{"formula": "InF2⁻ + NH2⁺ ion-pair channel of gas-phase InF2(NH2) under electron impact", "xc": "B2GP-PLYP-D3(BJ)//ωB97X-D3(BJ)", "remark": "not checked against measurements", "thermochemical threshold energy at 0 K [eV]": 10.73}